DFT results

Task: estimate the r2SCAN result for Ga and Lu on each other's sites in Lu3Ga5O12 in Ia-3d (charge: 0).
Answer: energy required to interchange two atoms on nearby lattice sites 2.57 eV

Task: estimate the r2SCAN result for the Co–Cr exchange defect in Co2CrGa Heusler alloy (charge: 0).
Answer: energy required to interchange two atoms on nearby lattice sites -0.05 eV

Task: estimate the r2SCAN result for the Al–Zn exchange defect in Al1 In1 O4 Zn1 in Cmcm (charge: 0).
Answer: energy required to interchange two atoms on nearby lattice sites 0.79 eV

Task: estimate the r2SCAN+rVV10 result for the Hg–Zn exchange defect in Hg2 Se3 Zn1 in Cc (charge: 0).
Answer: energy required to interchange two atoms on nearby lattice sites 0.06 eV

Task: estimate the r2SCAN result for Ag and Sn on each other's sites in PrAgSn in P63mc (charge: 0).
Answer: energy required to interchange two atoms on nearby lattice sites 1.74 eV

Q: What does r2SCAN give for the Sr–Ti exchange defect in cubic SrTiO3 (charge: 0)?
A: The energy required to interchange two atoms on nearby lattice sites is 8.53 eV.

Q: What does r2SCAN give for the O–Sc exchange defect in Gd2S3-type Sc2O3 (charge: 0)?
A: The energy required to interchange two atoms on nearby lattice sites is 9.24 eV.

Task: estimate the r2SCAN result for the Nb–Sn exchange defect in A15 Nb3Sn in Pm-3n (charge: 0).
Answer: energy required to interchange two atoms on nearby lattice sites 0.56 eV

Task: estimate the r2SCAN result for the Ge–Ni exchange defect in Ge3 Ni1 Y1 in Cmmm (charge: 0).
Answer: energy required to interchange two atoms on nearby lattice sites 1.72 eV

Q: What does r2SCAN give for the Hf–Zr exchange defect in Hf3 O8 Zr1 in P-1 (charge: 0)?
A: The energy required to interchange two atoms on nearby lattice sites is 0.00 eV.

Task: estimate the r2SCAN result for the Cu–P exchange defect in Cu2 P7 in C2/m (charge: 0) (remark: ends as another defect, in which an exchanged atom lies far from the site that it was given).
Answer: energy required to interchange two atoms on nearby lattice sites 2.54 eV

Task: estimate the r2SCAN result for C and Si on each other's sites in Si7C in P-43m (charge: 0).
Answer: energy required to interchange two atoms on nearby lattice sites -1.13 eV